Computed values

DFT (PBEsol) run on IrInO4 (P21/c, No. 14) finished: formation enthalpy = -1.1 eV/atom
DFT (PBEsol) run on Ti4H3F5 (P-43m, No. 215) finished: formation enthalpy = -1.6 eV/atom
r2SCAN meta-GGA run on Ce2N2Se (P-3m1, No. 164) finished: formation enthalpy = -1.9 eV/atom
TM run on CuHg2GaTeS3 (Cm, No. 8) (remark: doubtful: it includes the strain energy of another functional's geometry) finished: formation enthalpy = -0.3 eV/atom
r2SCAN meta-GGA run on Ba2Ga3Ge (P6/mmm) finished: formation enthalpy = -0.6 eV/atom
r2SCAN meta-GGA run on Ta4NbGe3 (I4/mcm) finished: formation enthalpy = -0.4 eV/atom
OFR2 run on RbAgGaF6 (C2, No. 5) (remark: doubtful: it includes the strain energy of another functional's geometry) finished: formation enthalpy = -2.2 eV/atom
r2SCAN+rVV10 run on BaPtAl2 (R3m, No. 160) finished: formation enthalpy = -0.8 eV/atom
r2SCAN meta-GGA run on SnBi4S7 (Cm) (remark: doubtful: it includes the strain energy of another functional's geometry) finished: formation enthalpy = -0.4 eV/atom
DFT-LDA run on Mg2Cd2HgSeTe4 (Cm, No. 8) (remark: doubtful: it includes the strain energy of another functional's geometry) finished: formation enthalpy = -0.5 eV/atom
DFT (PBEsol) run on stannite-type Cu2HgSiTe4 finished: formation enthalpy = -0.1 eV/atom
r2SCAN meta-GGA run on LaBiTe (Pnma, No. 62) finished: formation enthalpy = -1.4 eV/atom
r2SCAN meta-GGA run on Y3Ru2Ge4 (C2/m, No. 12) finished: formation enthalpy = -0.8 eV/atom
BLYP run on Ru2PtCuAl2 (Cmmm, No. 65) finished: formation enthalpy = -0.5 eV/atom
r2SCAN meta-GGA run on Ta3Mo4 (I4/mmm, No. 139) finished: formation enthalpy = -0.2 eV/atom
DFT-LDA run on Mo2PtC (P-3m1, No. 164) (remark: doubtful: it includes the strain energy of another functional's geometry) finished: formation enthalpy = -0.2 eV/atom
r2SCAN+SOC run on Au6AgSn8 (R-3, No. 148) (remark: doubtful: it includes the strain energy of another functional's geometry) finished: formation enthalpy = 0.0 eV/atom
AM05 run on TaTiNi10 (C2/m, No. 12) (remark: doubtful: it includes the strain energy of another functional's geometry) finished: formation enthalpy = -0.3 eV/atom
HSE06 hybrid DFT run on Ba2Mn2AlIn5 (I4/mmm) (remark: not the ground state; doubtful) finished: formation enthalpy = -0.1 eV/atom
N12 run on Co2HfSiGe (Cmcm, No. 63) finished: formation enthalpy = -0.8 eV/atom
r2SCAN meta-GGA run on Hf2Zn2Ga (P4/mbm, No. 127) finished: formation enthalpy = -0.3 eV/atom
vdW-DF2 run on Nd2CN2O2 (P-3m1) (remark: doubtful: it includes the strain energy of another functional's geometry) finished: formation enthalpy = -2.3 eV/atom
DFT (PBEsol) run on Sc4HfZr3Ir4Co4 (P-43m) finished: formation enthalpy = -0.7 eV/atom
MACE-MPA-0 (machine-learned potential) run on Rb2KNb3O9 (P3m1, No. 156) finished: formation enthalpy = -2.5 eV/atom